MACE-MPA-0 (machine-learned potential) run on indium manganese zinc fluoride In₂MnZnF₆ [Fm-3m], +2% (110) biaxial strain, out-of-plane dimension fixed finished: lowest zone-centre optic mode frequency (negative when imaginary) = -33.06 1/cm
PBEsol+D3(BJ) run on Cu₂Lu₂Sr₂Se₃S₃ [Cm] finished: calculated min. direct gap = 1.252 eV
AM05 run on manganese oxide MnO [Cmc2₁] finished: maximum local spin moment = 3.998 μB [experiment: MnO (rock-salt, Fm-3m): ordered moment 4.7 μB (for Mn)]
DFT (r2SCAN) run on CdCu₂SiSTe₃ [Cm] finished: ΔHf = -0.31 eV per atom
DFT (PBEsol) run on intermetallic RuPt₃Ni₂ [P3m1] finished: net spin moment = 0.31 μB per atom
rVV10 run on 2H-WTe₂, uniaxial ε_[0001] = +1.6%, ε⊥ = 0 (remark: without LO-TO splitting) finished: ω_max(Γ) = 230 1/cm
DFT (r2SCAN) run on platinum telluride PtTe₂ [P-3m1], uniaxial strain ε = -1% along [11-20] finished: a = 4.045 Å, c = 5.558 Å, crystallographic density Dx = 9.556 g/cm³, average nearest-neighbour interatomic distance = 2.700 Å, shortest Pt nearest-neighbour distance = 2.700 Å, longest center-to-vertex distance in the Pt coordination polyhedron = 2.709 Å [experiment: unstrained PtTe2 (CdI2 type (C6), P-3m1): a = 4.01, c = 5.2 Å; unstrained PtTe2 (CdI2 type, P-3m1): density 9.8 g/cm³ (single crystal, slightly Pt-deficient, trace S, hydrostatic weighing)]
PET-OMAD-S (machine-learned potential) run on GeSnSe₂ [C2/m] finished: frequency of the highest optical mode at Γ in the computed cell = 152.6 1/cm
rev-vdW-DF2 run on half-Heusler NiZnSb finished: ΔHf = -0.22 eV per atom
hybrid DFT (HSE06) run on AgK₅O₂S [P4/mmm] finished: lowest zone-centre optic mode frequency (negative when imaginary) = 55.01 1/cm
DFT (PBEsol) run on scandium palladium copper germanide ScPdCuGe₂ [I-4m2], under biaxial strain of -1.2% in the (001) plane finished: density of states within about 0.2 eV of the Fermi energy = 0.367 states/eV per atom, total energy per atom referenced to zero strain = 2.195 meV atom⁻¹, direction-averaged in-plane stress σip (positive for tension) = -1.879 GPa
CHGNet 0.3.0 (machine-learned potential) run on GaAlAs2 [P3m1], +1.5% biaxial strain in the (0001) plane finished: V/N = 24.0 Å³ per atom